Calculated properties

zircon-type ZrSiO4, Al replacing Si (AlSi), charge +1, spin 1, about C2 symmetry, nucleus: Al with 4 O at 1.68 to 1.79 Å, part of the defect, 1.79 Å from the atom with the most spin by DD-PBE0 on HSE06 geometries (remark: a lower, rearranged state exists) -> e²qQ/h of ²⁷Al -19.5 MHz, atomic spin population (Voronoi partitioning) -0.005 electrons
amorphous Al2O3 on an amorphous SiO2 substrate, O atom (bonded to 1 H at 0.96 Å, 1 Si at 1.71 Å and 1 Al at 1.83 Å; bonded to the added H; 0.4 Å into the amorphous Al2O3 from the interface) at an O vacancy with added 2 H (charge +2; 0.4 Å into the amorphous Al2O3 from the interface) in a stack by r2SCAN ΔSCF on HSE06 geometries (remark: atoms' shifts narrowly missed their lab check; one small model of the interface; includes a wider rearrangement of the stack) -> ΔBE(O 1s) vs. the interior mean of defect-free amorphous Al2O3 3.31 eV
O-precovered Mo(110) (10.7 O per nm²) with adsorbed MoOF4, supercell area of 1.12 nm² by RPBE//rev-vdW-DF2 (remark: the same calculation in rev-vdW-DF2 missed its lab check on clean surfaces; the layer rearranges into a higher form than its reference, and a lower one may exist; an adsorbed state may be short-lived; the layer has a lower arrangement that the search missed) -> adsorption energy (negative values indicate binding) 0.15 eV
a-InGaZnO (In:Ga:Zn = 1:2:1), Zn atom (bonded to 4 O at 1.94 to 2.01 Å), sample 5, generated by quenching, no defect introduced by LAK on r2SCAN geometries (remark: such values missed their lab check; a learned potential made the glass; the sign means little, as η is near 1) -> ⁶⁷Zn NMR quadrupolar coupling parameter C_Q -17.1 MHz
decomposition of SiH4* to SiH3* + H* over silicon-terminated NiSi2(111) with preadsorbed chlorine (9.5 atoms/nm²), supercell area of 1.15 nm² by rev-vdW-DF2 (remark: this method missed its lab check on clean surfaces' barriers; the surface itself rearranges; the layer rearranges into a higher form than its reference, and a lower one may exist) -> activation energy from the adsorbed reactant 1.53 eV, activation energy of the reverse reaction from the separately adsorbed products 1.02 eV, Ea,app (from the gas-phase reactant) 1.34 eV, transition-state destabilization relative to the clean surface, both energies referenced to the gas (positive = less stable) 0.74 eV
wurtzite gallium(III) nitride, Li-Mg pair (LiGa–MgGa), M_tot = 1 μ_B at q = 0, M_tot = 2 μ_B at q = -1, metastable state at q = -1 by r²SCAN (remark: the spin is unsure; such barriers missed their lab check, and real ones can be far lower) -> electron capture barrier Eb (classical, CCD, initial charge state q = 0) 0.14 eV
β-phase Si3N4 (10-10) surface functionalized with NH2 at 4.5 groups/nm² and NH at 4.5 groups/nm², etch step (*N)2SiF2 + HF(g) + HF(g) → (*N)SiF3 + *NH + HF(g) (HF breaking the Si-N back bond, with a second HF as the proton's relay; once the site has reacted with 1 HF), cell area 1.32 nm² by transition-state theory on HSE06-D3(BJ)//r2SCAN+rVV10 (remark: r2SCAN+rVV10 missed its lab check on barriers; a higher saddle may lie on the way; a proton is already shared or passed in the adsorbed state) -> log10 of the rate constant in s⁻¹ for passage from the adsorbed state through the TS at 25 °C -24.2, log10 of the rate constant in s⁻¹ for passage from the adsorbed state through the TS at 250 °C -8.3, log10 of the rate constant in s⁻¹ for passage from the adsorbed state through the TS at 600 °C 0.1
bare Pnma-NiSi(010) (shortest cell edge along b), surface Ni atom (bonded to 4 Si, and to S of the adsorbate; 0.3 Å above the adsorbate-free surface's top heavy atom) beside intact adsorbed BuSH, surface coverage 0.89 nm⁻² by RPBE ΔSCF on r2SCAN+rVV10 geometries (remark: its lab check passed, but had no case like this; the thin slab distorts; the surface is metastable, as it has a lower form; its calibration, in a metal, may not carry over; at best metastable, as a reacted form is lower) -> EB(Ni 2p3/2) (EF = 0, calibrated to one experimental line) 853.05 eV
a free-standing (111) film of 6 cation layers cut from polar orthorhombic (Pca21) HfO2, polar axis c, with 1 × (OH⁻ added on the positive face and H⁺ added on the negative face), doped with 2 N for O and 1 O vacancy per 45 Å² cell, dopants in the outermost cation layer at the polarization's negative face by LDA on r2SCAN+rVV10 geometries (remark: not checked against measurements; includes a lasting rearrangement of the host) -> ΔE_sol (reactant NH3, product H2O) 2.462 eV per N
two-layer slab of CdI2-type ZnI2 stacked parallel as AbC AbC, stacking sequence read from the bottom up, capital letters denote anions by rev-vdW-DF2 with spin-orbit coupling (remark: not checked against measurements) -> E_VBM(Γ) − E_vac (top side) -5.871 eV, contribution of layer 1 from the bottom to the valence band maximum 50 %, contribution of layer 2 from the bottom to the valence band maximum 50 %, M-valley conduction band edge Ec relative to the vacuum level on the upper side -4.319 eV, CBM weight on layer 1 from the bottom 50 %, CBM weight on layer 2 from the bottom 50 %
substitutional B on the Ru site in amorphous Ru37Ta37N26, unweighted average over sites by PBEsol on r2SCAN geometries (remark: not checked against measurements; a learned potential made the glass; some hops don't start from their lowest state; only 2 sites gave a value; sites were chosen for an easy hop of the host's atom) -> migration barrier into a neighboring Ru vacancy 1.06 eV
single Ir atom inserted into an amorphous SiCN:H network with 21 at.% H, q = +1, cell-to-cell mean by r2SCAN+rVV10 on r2SCAN geometries (remark: not checked against measurements; the glass is a bond-switching model; a saddle is unconfirmed; the guest binds to a flaw of the glass in some cells; a lower path may be missing) -> migration barrier over 10 Å from the lowest-energy site 5.89 eV
solid Cu3(C9H24N3Si2)2(hmds) (C9H24N3Si2 has SMILES CN(C)C(=N[Si](C)(C)C)[N-][Si](C)(C)C), C2/c phase, molecular solid, 2 formula units in each primitive cell by rev-vdW-DF2 -> crystal density 1.311 g/cm^3, unique-axis length 18.516 angstrom, wavenumber of the lowest-lying optical phonon at the Brillouin zone center 9 cm^-1
SiO2-covered Si(001), Si atom (bonded to 3 Si at 2.33 to 2.38 Å and 1 Al at 2.41 Å; bonded to the added Al; 1.9 Å into the Si from the interface) at a Si dangling bond (backed by three Si, a model of the Pb1 centre) with Al in place of the Si (charge 0; 0.8 Å into the Si from the interface) in a stack by PBEsol ΔSCF on HSE06 geometries (remark: atoms' shifts narrowly missed their lab check; one small model of the interface; the frozen core made Si's shifts 12% too large in test molecules) -> Si 2p CLS vs. the same atom with the defect absent -0.31 eV, Si 2p binding-energy shift excluding final-state screening, vs. the same atom with no defect -0.27 eV, final-state (screening) contribution to the Si 2p binding energy shift relative to the same atom in the defect-free structure -0.04 eV
Hf0.5Zr0.5O2 (polar orthorhombic Pca2₁) doped with Sc on 12.5% of the cation sublattice and charge-balanced by vacancies on 3.12% of O sites, (001) thin film, in-plane biaxial strain 0%, one Hf14Zr14Sc4O62 quasirandom supercell, homogeneous ferroelectric switching along the Pbcm path in which O²⁻ penetrates the cation planes by HSE06 on r2SCAN+rVV10 geometries -> calculated VBM–CBM gap (at the transition state) 4.67 eV
Ir growth on Ir(111) by thermal ALD, half-cycle A: IrH(PF3)4, half-cycle B: N2O, doses: 10 Pa for 2 s then 100 Pa for 10 s, with 5 s purges by a mean-field microkinetic model on rev-vdW-DF2 (worse than guessing on published processes) (remark: this model missed its lab check; etching; that may be false, as this functional puts deposition too far uphill; not yet steady; the outcome rests on a by-product's vapour pressure, which is very unsure; etching may be this functional's error) -> net Ir gain per ALD cycle at a substrate temperature of 400 °C -1.4 atoms/nm²
wurtzite aluminium nitride, Si-Y pair (SiAl–YAl), charge -1, C1 symmetry, atom: the defect's Si, with 4 N and 1 Al as neighbours by HSE06 at r2SCAN's lattice -> highest local vibrational mode (LVM) frequency with only this atom allowed to move 530 cm^-1
initially bare W(110), after adsorbing 3.5 I per nm², reaction 1/2 I2(g) → I(surface), 0.85 nm² cell by RPBE//r2SCAN+rVV10 (remark: r2SCAN+rVV10 missed its lab check) -> average reaction energy from zero to this coverage -1.93 eV, mean reaction energy between 1.2 nm⁻² and this coverage -1.91 eV
amorphous In-Ga-O with In:Ga = 1:5, Ga atom (bonded to 5 O at 1.88 to 2.30 Å), sample 4, generated by quenching, no defect introduced by LAK on r2SCAN geometries (remark: such values missed their lab check; a learned potential made the glass) -> quadrupole interaction constant C_Q of the ⁷¹Ga nucleus -22.8 MHz
the second intermediate in the aqueous cleavage of the Si-O bond of SiF3-OSi(OH)3 (a cluster model of SiO2) by acid hydrolysis with H3O⁺, 4 further explicit waters, etchant at 1 mol/L, associative path; at this point: adduct by ωB97M-V/SMD//B3LYP-D4 -> bond order (Wiberg) of the Si–O linkage to the departing fragment 0.66, intrinsic atomic orbital (IAO) charge on the Si center 2.02 e, IAO charge q(O) of the leaving atom -1.02 e
Ru(cymene)(chd) adsorbed on Ru(10-15) precovered with 5.9 CO per nm², 1.69 nm² cell, chd: 1,3-cyclohexadiene, cymene: p-cymene by rev-vdW-DF2 (remark: an adsorbate's ring lies on the surface, and has nearly left its metal) -> minimum Ru-Ru bond length between adsorbate and surface 2.48 angstrom, closest C(ads)–Ru(surf) contact 2.17 angstrom, r_max(C–C), adsorbate-internal bonds 1.54 angstrom, longest intra-adsorbate Ru-C bond length 2.46 angstrom
amorphous Ga-Zn-O with Ga:Zn = 1:1, Zn atom (bonded to 4 O at 1.95 to 2.06 Å), sample 6, generated by quenching, no defect introduced by LAK on r2SCAN geometries (remark: such values missed their lab check; a learned potential made the glass) -> ⁶⁷Zn NMR quadrupolar coupling parameter C_Q 7.5 MHz
amorphous SiO2 with 1.4 × 10¹⁴ free OH groups/cm², etch step (*O)3Si(OH) + H2O(g) + H2O(g) → (*O)2Si(OH)2 + *OH + H2O(g) (H2O breaking the Si-O back bond, with a second H2O as the proton's relay), reaction site: Si, initial bonds to O: 1.62, 1.63, 1.65 and 1.66 Å, bond broken: 1.66 Å, cell area: 1.45 nm² by r2SCAN+rVV10 (remark: one patch of a glass that a learned potential made; one site of one small amorphous model; the surface is metastable, as it has a lower form) -> vibrational zero-point correction to ΔE‡ with respect to the pre-reaction adsorption complex -0.04 eV, ZPE correction to ETS (referenced to the separated reactants) 0.20 eV, ΔE_ZPE (coadsorption of both molecules, before reaction) 0.24 eV, ZPVE term in ΔEr (sep. reactants → sep. products) 0.13 eV
gaseous Cr(OH), name: hydroxochromium by binary-encounter-Bethe (BEB) theory on G0W0 levels//ωB97X-D3(BJ) (remark: not checked against measurements) -> total cross section for ionization by electron impact at 8 eV 0.0428 Å², total cross section for ionization by electron impact at 10 eV 0.394 Å², total cross section for ionization by electron impact at 12 eV 0.983 Å², total cross section for ionization by electron impact at 15 eV 1.95 Å², total cross section for ionization by electron impact at 20 eV 3.36 Å², total cross section for ionization by electron impact at 30 eV 5.08 Å²